Calculated properties

HSE06-D3(BJ)//r²SCAN+rVV10 predicts that the reaction Al* + 3 F* + DME(g) → AlF3(DME)(g) (DME = 1,2-dimethoxyethane) at the added Al atom (originally bonded to 5 F) on α-AlF3(01-12) with one extra AlF3 formula unit (periodic surface cell, 1.92 nm² in area) (remark: not checked against measurements) has an energy change of the overall reaction per etched atom of 1.62 eV.

RPBE//r²SCAN+rVV10 gives the reaction La* + 3 F* + Htfac(g) → La vacancy + LaF2(tfac)(g) + HF(g) (tfac = trifluoroacetylacetonate) at a top La atom (originally bonded to 9 F) on LaF3(0001) (periodic surface cell, 1.33 nm² in area) (remark: r2SCAN+rVV10 missed its lab check on which materials etch) an energy change of the overall reaction per etched atom of 2.81 eV.

r²SCAN+rVV10 predicts that the reaction Al* + 3 F* + 3 Hacnac(g) → Al vacancy + Al(acnac)3(g) + 3 HF(g) (acnac = 4-iminopent-2-en-2-olate) at a top Al atom (originally bonded to 3 O and 3 F) on fluorinated α-Al2O3(0001) with 15.3 F/nm² (periodic surface cell, 1.37 nm² in area) (remark: this method missed its lab check on which materials etch) has an energy change of the overall reaction per etched atom of 4.43 eV.

ωB97M-V//r²SCAN+rVV10 predicts that the etch reaction MgO(s) + 2 CH3SH(g) → Mg(SCH3)2(g) + H2O(g) of MgO in its bulk form (space group Fm-3m) (remark: only r2SCAN+rVV10 has a lab check's verdict) has an energy change of the overall reaction per etched atom of 3.30 eV.

RPBE//r²SCAN+rVV10 predicts that the reaction Ag* + Cl* + THF(g) → Ag vacancy + AgCl(THF)(g) at a top Ag atom (originally bonded to 4 Cl) on AgCl(100) (periodic surface cell, 1.81 nm² in area) (remark: not checked against measurements; the whole slab distorted, so it may not be the real surface) has an energy change of the overall reaction per etched atom of 0.30 eV.

ωB97M-V//r²SCAN+rVV10 gives the reaction Hf* + 4 F* + 3 H(Me2amd)(g) → HfF(Me2amd)3(g) + 3 HF(g) (Me2amd = N,N'-dimethylacetamidinate) at the added Hf atom (originally bonded to 6 F) on HfF4(100) with a single HfF4 unit added (periodic surface cell, 1.52 nm² in area) (remark: r2SCAN+rVV10 missed its lab check on which materials etch) an energy change of the overall reaction per etched atom of 3.25 eV.

RPBE//r²SCAN+rVV10 predicts that the etch reaction CuCl2(s) + 2 CH3COOH(g) → Cu(CH3COO)2(g) + 2 HCl(g) of CuCl2 in its bulk form (space group C2/m) (remark: only r2SCAN+rVV10 has a lab check's verdict) has an energy change of the overall reaction per etched atom of 1.00 eV.

HSE06-D3(BJ)//r²SCAN+rVV10 predicts that the etch reaction PdCl2(s) + 2 HNMe2(g) → Pd(NMe2)2(g) + 2 HCl(g) of PdCl2 in its bulk form (space group Pnnm) (remark: only r2SCAN+rVV10 has a lab check's verdict) has an energy change of the overall reaction per etched atom of 4.02 eV.

r²SCAN+rVV10 gives the reaction Sr* + 2 F* + 2 Si(CH3)3(OCH3)(g) → Sr vacancy + Sr(OCH3)2(g) + 2 SiF(CH3)3(g) at a top Sr atom (originally bonded to 7 F) on SrF2(111) (1.29 nm² cell) (remark: this method missed its lab check on which materials etch) an energy change of the overall reaction per etched atom of 7.12 eV.

rev-vdW-DF2//r²SCAN+rVV10 predicts that the reaction Hf* + 4 Cl* + 2 CH3COOH(g) → Hf vacancy + HfCl2(CH3COO)2(g) + 2 HCl(g) at a top Hf atom (originally bonded to 4 O and 3 Cl) on chlorine-terminated m-HfO2(-111) with a Cl surface density of 9.2 nm⁻² (periodic surface cell, 1.31 nm² in area) (remark: r2SCAN+rVV10 missed its lab check on which materials etch; includes the strain of a crowded layer; may include a rearrangement of the surface) has an energy change of the overall reaction per etched atom of 0.65 eV.

RPBE//r²SCAN+rVV10 predicts that the etch reaction PbF2(s) + 2 CH3OH(g) → Pb(OCH3)2(g) + 2 HF(g) of PbF2 in its bulk form (space group Fm-3m) (remark: only r2SCAN+rVV10 has a lab check's verdict) has an energy change of the overall reaction per etched atom of 2.51 eV.

RPBE//r²SCAN+rVV10 gives the reaction La* + 3 Cl* + Hdmae(g) → La vacancy + LaCl2(dmae)(g) + HCl(g) (dmae = 2-dimethylaminoethoxide) at a top La atom (originally bonded to 8 Cl) on LaCl3(10-10) (1.96 nm² cell) (remark: r2SCAN+rVV10 missed its lab check on which materials etch) an energy change of the overall reaction per etched atom of 2.21 eV.

ωB97M-V//r²SCAN+rVV10 gives the etch reaction ZnF2(s) + en(g) → ZnF2(en)(g) (en = ethylenediamine) of ZnF2 in its bulk form (space group P42/mnm) (remark: only r2SCAN+rVV10 has a lab check's verdict) an energy change of the overall reaction per etched atom of 1.09 eV.

RPBE//r²SCAN+rVV10 gives the reaction Zr* + 4 F* + 3 H2(g) → Zr vacancy + ZrH3F(g) + 3 HF(g) at a top Zr atom (originally bonded to 6 F) on amorphous ZrF4 (periodic surface cell, 1.39 nm² in area) (remark: r2SCAN+rVV10 missed its lab check on which materials etch; one site of one small amorphous model) an energy change of the overall reaction per etched atom of 8.02 eV.

r²SCAN+rVV10 predicts that the reaction Co* + 2 F* + Al(CH3)3(g) → Co vacancy + CoF(CH3)(g) + AlF(CH3)2(g) at a top Co atom (originally bonded to 5 F) on CoF2(110) (1.25 nm² cell) (remark: this method missed its lab check on which materials etch) has an energy change of the overall reaction per etched atom of 3.73 eV.

RPBE//r²SCAN+rVV10 gives the etch reaction SnF4(s) + 3 C2H6(g) → SnF(C2H5)3(g) + 3 HF(g) of bulk SnF4 (space group I4/mmm) (remark: only r2SCAN+rVV10 has a lab check's verdict) an energy change of the overall reaction per etched atom of 2.54 eV.

HSE06-D3(BJ)//r²SCAN+rVV10 predicts that the reaction Zn* + 2 Cl* + 2 Htfac(g) → Zn vacancy + Zn(tfac)2(g) + 2 HCl(g) (tfac = trifluoroacetylacetonate) at a top Zn atom (originally bonded to 4 Cl) on (100) facet of δ-ZnCl2 (periodic surface cell, 1.82 nm² in area) (remark: r2SCAN+rVV10 missed its lab check on which materials etch) has an energy change of the overall reaction per etched atom of 2.91 eV.

r²SCAN+rVV10 gives the reaction Zr* + 4 F* + 2 CH3SH(g) → Zr vacancy + ZrF2(SCH3)2(g) + 2 HF(g) at a top Zr atom (originally bonded to 6 F; already out on the surface, 6.4 Å from its lattice site) on F-terminated m-ZrO2(-111) (18.0 F nm⁻²) (after surface restructuring, in a cell of 1.33 nm²) (remark: this method missed its lab check on which materials etch; the surface has many rebuilt forms, and lower ones may exist; the surface is metastable, as it has a lower form) an energy change of the overall reaction per etched atom of 4.37 eV.

RPBE//r²SCAN+rVV10 gives the reaction Hf* + 4 F* + 2 Zn(C2H5)2(g) → Hf vacancy + HfF2(C2H5)2(g) + 2 ZnF(C2H5)(g) at a top Hf atom (originally bonded to 6 F) on amorphous HfOF2 (1.39 nm² cell) (remark: r2SCAN+rVV10 missed its lab check on which materials etch; one site of one small amorphous model) an energy change of the overall reaction per etched atom of 3.03 eV.

HSE06-D3(BJ)//r²SCAN+rVV10 predicts that the reaction Ga* + 3 F* + Ga(NMe2)3(g) → GaF2(NMe2)(g) + GaF(NMe2)2(g) at the added Ga atom (originally bonded to 6 F) on GaF3(01-12) with a single GaF3 unit added (periodic surface cell, 2.01 nm² in area) (remark: r2SCAN+rVV10 missed its lab check on which materials etch) has an energy change of the overall reaction per etched atom of 1.99 eV.

rev-vdW-DF2//r²SCAN+rVV10 gives the reaction Co* + 2 Cl* + NMe3(g) → CoCl2(NMe3)(g) at the added Co atom (originally bonded to 4 Cl) on CoCl2(10-14) with a single CoCl2 unit added (periodic surface cell, 1.49 nm² in area) (remark: not checked against measurements) an energy change of the overall reaction per etched atom of -0.03 eV.

rev-vdW-DF2//r²SCAN+rVV10 gives the reaction Ti* + 4 F* + 4 H2(g) → Ti vacancy + TiH4(g) + 4 HF(g) at a top Ti atom (originally bonded to 4 O and 2 F) on fluorinated anatase TiO2(101) carrying 10.3 F/nm² (periodic surface cell, 1.16 nm² in area) (remark: r2SCAN+rVV10 missed its lab check on which materials etch) an energy change of the overall reaction per etched atom of 12.03 eV.

RPBE//r²SCAN+rVV10 gives the etch reaction CuCl(s) + THF(g) → CuCl(THF)(g) of CuCl in its bulk form (space group F-43m) (remark: only r2SCAN+rVV10 has a lab check's verdict) an energy change of the overall reaction per etched atom of 0.21 eV.

rev-vdW-DF2//r²SCAN+rVV10 gives the etch reaction Ni(s) + CO(g) → Ni(CO)(g) of Ni bulk (space group Fm-3m) (remark: not checked against measurements) an energy change of the overall reaction per etched atom of 2.24 eV.

RPBE//r²SCAN+rVV10 predicts that the etch reaction NiCl2(s) + Hacnac(g) → NiCl(acnac)(g) + HCl(g) (acnac = 4-iminopent-2-en-2-olate) of NiCl2 in its bulk form (space group R-3m) (remark: only r2SCAN+rVV10 has a lab check's verdict; another spin state is close in energy) has an energy change of the overall reaction per etched atom of 0.78 eV.

RPBE//r²SCAN+rVV10 predicts that the reaction Ca* + 2 F* + 2 HI(g) → Ca vacancy + CaI2(g) + 2 HF(g) at a top Ca atom (originally bonded to 7 F) on CaF2(111) (periodic surface cell, 1.52 nm² in area) (remark: r2SCAN+rVV10 missed its lab check on which materials etch) has an energy change of the overall reaction per etched atom of 4.30 eV.

ωB97M-V//r²SCAN+rVV10 gives the etch reaction MgF2(s) + Hdmae(g) → MgF(dmae)(g) + HF(g) (dmae = 2-dimethylaminoethoxide) of MgF2 in its bulk form (space group P42/mnm) (remark: only r2SCAN+rVV10 has a lab check's verdict) an energy change of the overall reaction per etched atom of 4.02 eV.

rev-vdW-DF2//r²SCAN+rVV10 gives the reaction Cu* + Br* + 2 PMe3(g) → Cu vacancy + CuBr(PMe3)2(g) at a top Cu atom (originally bonded to 3 Br) on CuBr(110) (1.78 nm² cell) (remark: not checked against measurements; the whole slab distorted, so it may not be the real surface) an energy change of the overall reaction per etched atom of -0.65 eV.

ωB97M-V//r²SCAN+rVV10 predicts that the etch reaction ScF3(s) + PEt3(g) → ScF3(PEt3)(g) of ScF3 in its bulk form (space group Pm-3m) (remark: only r2SCAN+rVV10 has a lab check's verdict) has an energy change of the overall reaction per etched atom of 2.37 eV.